First-principles data

Q: What does PBEsol give for nickel at the niobium position (NiNb) in NbIr [P4/mmm, tetragonal] (1 in 16) (remark: doubtful)?
A: The ΔE_sub is 0.55 eV.

Task: estimate the r2SCAN result for tantalum at the titanium position (TaTi) in TiPdGe [P31m, trigonal] (1 in 9).
Answer: ΔE_sub 0.94 eV

Q: What does HSE06 give for V substituting for Ti in K2HTiF7 [P21/m] (1 in 4)?
A: The ΔE_sub is 2.33 eV.

Q: What does HSE06 give for gold at the copper position (AuCu) in 2H-YCuO2 (1 in 8)?
A: The ΔE_sub is 0.86 eV.

Task: estimate the HSE06 result for gold at the zinc position (AuZn) (site 1 of 2) in SrAg6Zn6 [C2/m, monoclinic] (1 in 12).
Answer: ΔE_sub -0.49 eV

Task: estimate the PET-MAD-S 1.6 (machine-learned potential) result for cadmium at the niobium position (CdNb) in A15 Nb3Ir (1 in 24).
Answer: ΔE_sub 1.25 eV

Q: What does PET-OMAD-S (machine-learned potential) give for Ga substituting for Zn in Ni3ZnC [Pm-3m] (1 in 8)?
A: The ΔE_sub is -0.22 eV.

Q: What does SG4 give for antimony at the scandium position (SbSc) (15-fold site) in Sc5Si3 [P63/mcm, hexagonal] (1 in 20) (remark: doubtful: it includes the strain energy of another functional's geometry)?
A: The ΔE_sub is 1.30 eV.

Q: What does MACE-MPA-0 (machine-learned potential) give for iron at the vanadium position (Fe_V) (9-fold site) in V3Al [P4/mmm, tetragonal] (1 in 24)?
A: The ΔE_sub is -0.21 eV.

Q: What does PBEsol give for iridium at the rhodium position (IrRh) (14-fold site) in Rh3NiAl4 [P4/mmm, tetragonal] (1 in 12)?
A: The ΔE_sub is 0.29 eV.

Q: What does rev-vdW-DF2 give for silicon at the carbon position (SiC) (site 3 of 3) in TaNbW2C3 [R3m, rhombohedral] (1 in 12) (remark: doubtful: it includes the strain energy of another functional's geometry)?
A: The ΔE_sub is 3.31 eV.

Task: estimate the SevenNet-l3i5 (machine-learned potential) result for zinc at the palladium position (Zn_Pd) (11-fold site) in VPd5As [P4/mmm, tetragonal] (1 in 20).
Answer: ΔE_sub 0.15 eV

Q: What does r2SCAN give for Li substituting for Mg (site 1 of 2) in Mg2Cd3S5 [R3m] (1 in 8)?
A: The ΔE_sub is 2.26 eV.

Q: What does r2SCAN give for boron at the germanium position (BGe) (site 2 of 2) in α-germanium nitride (1 in 12)?
A: The ΔE_sub is 0.76 eV.

Task: estimate the r2SCAN result for germanium at the silicon position (GeSi) in MgNi2Si2 [I4/mmm, tetragonal] (1 in 10).
Answer: ΔE_sub 0.43 eV

Task: estimate the r2SCAN result for phosphorus at the selenium position (PSe) (next to 3 Cd and 3 Pb) in Pb4CdSe2Te3 [Cm, monoclinic] (1 in 6).
Answer: ΔE_sub 1.97 eV

Q: What does LDA give for manganese at the arsenic position (MnAs) (4-fold site) in Cd2GeAs4 [Pnma, orthorhombic] (1 in 16) (remark: doubtful: it includes the strain energy of another functional's geometry)?
A: The ΔE_sub is 2.82 eV.

Task: estimate the PET-MAD-S 1.6 (machine-learned potential) result for indium at the titanium position (InTi) in W2TiMoTe8 [Pmm2, orthorhombic] (1 in 4) (remark: doubtful: it includes the strain energy of another functional's geometry).
Answer: ΔE_sub 3.06 eV

Task: estimate the PET-OMat-S (machine-learned potential) result for iodine at the selenium position (ISe) (3-fold site) in a sheet of Bi2Sb2Se3Te3 (1 in 6).
Answer: ΔE_sub 0.02 eV

Q: What does r2SCAN give for indium at the iron position (InFe) in edgarite (Nb3FeS6) (1 in 4) (remark: doubtful: the run may have ended in a false, metastable or unconverged electronic or spin state)?
A: The ΔE_sub is -0.20 eV.

Q: What does PET-OMat-S (machine-learned potential) give for zirconium at the tin position (ZrSn) in rutile tin dioxide (1 in 16)?
A: The ΔE_sub is -5.07 eV.

Q: What does r2SCAN give for Mo substituting for Cr in ScCrO4 [Cmcm] (1 in 6) (remark: doubtful)?
A: The ΔE_sub is -1.06 eV.

Task: estimate the MACE-MPA-0 (machine-learned potential) result for iron at the ruthenium position (FeRu) in Ta3Ru [P4/mmm, tetragonal] (1 in 8).
Answer: ΔE_sub 0.91 eV

Q: What does r2SCAN give for carbon at the boron position (CB) in LaNi4B [P6/mmm, hexagonal] (1 in 6)?
A: The ΔE_sub is 1.11 eV.

Task: estimate the MS2 result for bismuth at the germanium position (BiGe) (next to 3 Ge and 1 Si) in GeSi3 [Pm, monoclinic] (1 in 8) (remark: doubtful: it includes the strain energy of another functional's geometry).
Answer: ΔE_sub 1.70 eV

Task: estimate the HSE06 result for yttrium at the titanium position (YTi) (10-fold site) in Ti2PtNiSi2 [R3m, rhombohedral] (1 in 8) (remark: doubtful: it includes the strain energy of another functional's geometry).
Answer: ΔE_sub 0.94 eV

Q: What does r2SCAN+D4 give for Si substituting for Ga in In2GaAlSb4 [P-4m2] (1 in 4) (remark: doubtful)?
A: The ΔE_sub is 1.40 eV.

Task: estimate the OFR2 result for aluminum at the tin position (AlSn) in Heusler ZrRu2Sn (1 in 8) (remark: doubtful: it includes the strain energy of another functional's geometry).
Answer: ΔE_sub -0.52 eV

Q: What does PET-OMat-S (machine-learned potential) give for mercury at the aluminum position (HgAl) (site 3 of 3) in La2CoAl8 [Cmmm, orthorhombic] (1 in 24)?
A: The ΔE_sub is 0.67 eV.

Q: What does r2SCAN+SOC give for Si substituting for Al in BaCuZnAl [R3m] (1 in 8) (remark: doubtful: it includes the strain energy of another functional's geometry)?
A: The ΔE_sub is 0.04 eV.

Q: What does HSE06 give for P substituting for Sb in In3AlAs3Sb [Pmm2] (1 in 4)?
A: The ΔE_sub is -0.46 eV.

Task: estimate the LDA result for Cl substituting for Se (site 2 of 3) in La3MnGaSe7 [P63] (1 in 28) (remark: not the ground state; doubtful: it includes the strain energy of another functional's geometry).
Answer: ΔE_sub -0.57 eV